DFT results

1. Cs2PbBr4 in C2/m, on the lattice of Rb2PbBr4: vdW-DF3-opt2 calculated E_g 2.91 eV
2. NaCu₂VTe₄ in No. 111: PBEsol calculated direct band gap 0.559 eV
3. Pt₂Cu₇ in No. 162: r2SCAN atomic volume 12.5 Å3/atom
4. Rh₈Ga in No. 139: PET-OMat-S (machine-learned potential) G_VRH 103.8 GPa, polycrystalline Young's modulus (Hill) 269.9 GPa, stiffness matrix element C11 381.8 GPa, stiffness matrix element C12 122.3 GPa, stiffness matrix element C13 170.0 GPa, stiffness matrix element C33 334.5 GPa
5. Au₉CuAg₂ in No. 65: SevenNet-l3i5 (machine-learned potential) formation energy per atom 0.00 eV atom⁻¹
6. AgCuIn in No. 187, at p = 9 GPa: PBEsol DOS within ~0.4 eV of E_F 0.204 states/eV per atom
7. AlGaNAs in No. 25: SCAN DOS within ~0.4 eV of E_F 0.113 states/eV per atom
8. ScPt₅As in No. 123, cell parameters taken from ScPt₅P: r2SCAN DOS within ~0.2 eV of E_F 0.187 states/eV per atom, G_VRH 93.35 GPa, polycrystalline Young's modulus (Hill) 249.8 GPa, stiffness matrix element C11 361.7 GPa, stiffness matrix element C12 212.1 GPa, stiffness matrix element C13 201.2 GPa
9. MnFe₃PtNi in No. 25, at p = 2.5 GPa: PBEsol (remark: doubtful) atomic volume 11.5 Å3/atom
10. BiIn₂GaTe₆ in No. 8: r2SCAN+D3(BJ) mean Ga-site bond distance (CN = 6) 3.113 angstrom
11. Ni₃AuSe in No. 221: HSE06 calculated E_g 0.00 eV
12. ScNiGa in No. 189, cell parameters taken from ScPdGa: LDA calculated E_g 0.00 eV